Calculated properties

methylated amorphous SiO2 (a model of SiOCH), with 2.8 Si-CH3 and 1.4 OH per nm², reaction [C4H12NSi]* + Ru(chd)(CO)3 → [C4H12NSi]Ru(chd)(CO)2* + CO (Ru(chd)(CO)3 = tricarbonyl(1,3-cyclohexadiene)ruthenium) at a full inhibitor layer of bis(dimethylamino)dimethylsilane (bound by SiMe2(NMe2)2 + H* → SiC4H12N* + C2H7N; 0.7 per nm²), 1.45 nm² cell, gas at 10 Pa by transition-state theory on rev-vdW-DF2//r²SCAN+rVV10 (remark: not checked against measurements; an unconfirmed saddle; one patch of a glass that a learned potential made; the slab may have a lower form; with estimated vibrations) => Arrhenius activation energy for reaction from the adsorbed state (250 °C) 1.84 eV, log10 k_fwd (k_fwd in s⁻¹, adsorbed reactant) at 250 °C -5.0, log10 kr (reverse reaction, kr in s⁻¹) at 250 °C 6.9, log10 of the fraction of impinging molecules that react at 250 °C -18.8
bare W(110), reaction HfCp(NMe2)3 → C11H22HfN3* + H* (by C-H scission; HfCp(NMe2)3 = (cyclopentadienyl)tris(dimethylamido)hafnium) at a full inhibitor layer of trimethylamine (bound by NMe3 → C3H8N* + ½ H2; 3.4 per nm²), less one molecule per cell,, 1.48 nm² cell, gas at 10 Pa by transition-state theory on optB88-vdW//r²SCAN+rVV10 (remark: not checked against measurements; with estimated vibrations) => Arrhenius activation energy for reaction from the adsorbed state (250 °C) 0.88 eV, log10 k_fwd (k_fwd in s⁻¹, adsorbed reactant) at 250 °C -0.2, log10 kr (reverse reaction, kr in s⁻¹) at 250 °C 6.4, log10 of the fraction of impinging molecules that react at 250 °C -8.7
pristine (100) surface of TiN, reaction HfCl4 → HfCl3* + Cl* at a full inhibitor layer of pyridine (bound by pyridine → C5H4N* + ½ H2; 4.5 per nm²), less one molecule per cell,, 1.78 nm² slab cell, gas phase at 10 Pa by transition-state theory on rev-vdW-DF2//r²SCAN+rVV10 (remark: not checked against measurements; an unconfirmed saddle; other bonds change too; with estimated vibrations) => Arrhenius activation energy for reaction from the adsorbed state (250 °C) 0.86 eV, log10 k_fwd (k_fwd in s⁻¹, adsorbed reactant) at 250 °C 4.8, log10 kr (reverse reaction, kr in s⁻¹) at 250 °C 6.0, log10(r_fwd / s⁻¹) per site at 250 °C, reverse reaction neglected -2.6
bare (110) face of molybdenum, reaction Mo(NtBu)2(NMe2)2 → Mo(NtBu)2(NMe2)* + NMe2* (Mo(NtBu)2(NMe2)2 = bis(tert-butylimido)bis(dimethylamido)molybdenum) at a full inhibitor layer of butanal (bound by butanal → C4H7O* + ½ H2; 5.9 per nm²), less one molecule per cell,, 1.54 nm² slab cell, gas phase at 10 Pa by transition-state theory on rev-vdW-DF2//r²SCAN+rVV10 (remark: not checked against measurements; a structure isn't fully relaxed; from a constrained structure, not a true saddle; with estimated vibrations) => Arrhenius activation energy for reaction from the adsorbed state (250 °C) 5.23 eV, log10 k_fwd (k_fwd in s⁻¹, adsorbed reactant) at 250 °C -41.9, log10 of the fraction of impinging molecules that react at 250 °C -56.6
amorphous Si₃N₄ surface with 4.3 NH₂ nm⁻² and 4.3 NH nm⁻², reaction N-H* + SiHCl3 → N-SiHCl2* + HCl, 1.16 nm² slab cell, gas phase at 10 Pa by transition-state theory on HSE06-D3(BJ)//r²SCAN+rVV10 (remark: r2SCAN+rVV10 missed its lab check on sticking probabilities; includes a surface proton's move; its edge-sharing tetrahedra may be unusually reactive; one patch of a glass that a learned potential made; the slab has a lower form) => Arrhenius activation energy for reaction from the adsorbed state (250 °C) 0.48 eV, log10 k_fwd (k_fwd in s⁻¹, adsorbed reactant) at 250 °C 8.1
Si(110), with one H on each top Si atom, reaction Si-H* + SiMe3(NMe2) → Si-SiMe3* + HNMe2 (SiMe3(NMe2) = (dimethylamino)trimethylsilane), 1.25 nm² cell, gas at 10 Pa by transition-state theory on HSE06-D3(BJ)//r²SCAN+rVV10 (remark: r2SCAN+rVV10 missed its lab check on sticking probabilities; a higher saddle may lie on the way; the saddle covers only part of the step) => Arrhenius activation energy for reaction from the adsorbed state (250 °C) 1.72 eV, log10 k_fwd (k_fwd in s⁻¹, adsorbed reactant) at 250 °C -6.5, log10 kr (reverse reaction, kr in s⁻¹) at 250 °C -2.5, log10 of the fraction of impinging molecules that react at 250 °C -19.2
bare (0001) face of ruthenium, reaction HfCp(NMe2)3 → C11H22HfN3* + H* (by C-H scission; HfCp(NMe2)3 = (cyclopentadienyl)tris(dimethylamido)hafnium) at a full inhibitor layer of hexanethiol (bound by HexSH → C6H13S* + ½ H2; 5.7 per nm²), less one molecule per cell,, 1.57 nm² slab cell, gas phase at 10 Pa by transition-state theory on r²SCAN+rVV10 (remark: not checked against measurements; from a constrained structure, not a true saddle; with estimated vibrations) => Arrhenius activation energy for reaction from the adsorbed state (250 °C) 4.59 eV, log10 of the frequency factor for reaction of the adsorbed molecule in s⁻¹ at 250 °C 8.4, log10 k_fwd (k_fwd in s⁻¹, adsorbed reactant) at 250 °C -35.9, log10 of the fraction of impinging molecules that react at 250 °C -49.1
a-HfO₂ (6.7 OH/nm²), reaction [C5H7O2]* + HfCp2Cl2 → Cl* + [C5H7O2]Hf(C5H5)2Cl* (HfCp2Cl2 = dichlorobis(cyclopentadienyl)hafnium) at a full inhibitor layer of acetylacetone (enol) (bound by Hacac + OH* → C5H7O2* + H2O; 3.3 per nm²), less one molecule per cell,, 1.19 nm² slab cell, gas phase at 10 Pa by transition-state theory on ωB97M-V//r²SCAN+rVV10 (remark: not checked against measurements; one patch of a glass that a learned potential made; with estimated vibrations) => Arrhenius activation energy for reaction from the adsorbed state (250 °C) 1.19 eV, log10 k_fwd (k_fwd in s⁻¹, adsorbed reactant) at 250 °C 2.0, log10 kr (reverse reaction, kr in s⁻¹) at 250 °C 7.3, log10(r_fwd / s⁻¹) per site at 250 °C, reverse reaction neglected -5.2
a-Ta₂O₅ (4.7 OH/nm²), reaction [C2H5O]* + Hf(NMe2)4 → NMe2* + [C2H5O]Hf(NMe2)3 (Hf(NMe2)4 = tetrakis(dimethylamido)hafnium) at a full inhibitor layer of ethanol (bound by EtOH + OH* → C2H5O* + H2O; 4.7 per nm²), 1.27 nm² slab cell, gas phase at 10 Pa by transition-state theory on ωB97M-V//r²SCAN+rVV10 (remark: not checked against measurements; from a constrained structure, not a true saddle; one patch of a glass that a learned potential made; the products lie above the transition state; the slab has a lower form; with estimated vibrations) => Arrhenius activation energy for reaction from the adsorbed state (250 °C) 0.99 eV, log10 k_fwd (k_fwd in s⁻¹, adsorbed reactant) at 250 °C 3.5, log10 of the fraction of impinging molecules that react at 250 °C -6.3
bare (111) face of copper, reaction RuO4 → RuO4* (between the inhibitors) at a full inhibitor layer of benzotriazole (bound by benzotriazole → C6H4N3* + ½ H2; 4.7 per nm²), less one molecule per cell,, 1.48 nm² slab cell, gas phase at 10 Pa by transition-state theory on rev-vdW-DF2//r²SCAN+rVV10 (remark: not checked against measurements; from a constrained structure, not a true saddle; the adsorbed precursor is ionized, so this holds only at about one per cell; the inhibitors move aside, over an unknown barrier; the top may be a constrained point on the way into the layer; with estimated vibrations) => Arrhenius activation energy for reaction from the adsorbed state (250 °C) 0.33 eV, log10 k_fwd (k_fwd in s⁻¹, adsorbed reactant) at 250 °C 8.9
a-Al₂O₃ (7.2 OH/nm²), reaction O-H* + Ta(NMe2)5 → O-Ta(NMe2)4* + HNMe2 (Ta(NMe2)5 = pentakis(dimethylamido)tantalum), 1.11 nm² slab cell, gas phase at 10 Pa by transition-state theory on ωB97M-V//r²SCAN+rVV10 (remark: r2SCAN+rVV10 missed its lab check on sticking probabilities; crowded by its periodic images; includes a rearrangement of the surface; one patch of a glass that a learned potential made; other bonds change too; the slab has a lower form) => Arrhenius activation energy for reaction from the adsorbed state (250 °C) 0.46 eV, log10 k_fwd (k_fwd in s⁻¹, adsorbed reactant) at 250 °C 10.7
amorphous TiO2 with 4.1 OH per nm², reaction O-H* + MoOF4 → O-MoOF3* + HF, 1.46 nm² cell, gas at 10 Pa by transition-state theory on r²SCAN+rVV10 (remark: this method missed its lab check on sticking probabilities; one patch of a glass that a learned potential made) => Arrhenius activation energy for reaction from the adsorbed state (250 °C) 0.57 eV, log10 of the frequency factor for reaction of the adsorbed molecule in s⁻¹ at 250 °C 12.7, log10 k_fwd (k_fwd in s⁻¹, adsorbed reactant) at 250 °C 7.2, log10 kr (reverse reaction, kr in s⁻¹) at 250 °C 11.4, log10 of the fraction of impinging molecules that react at 250 °C 0.0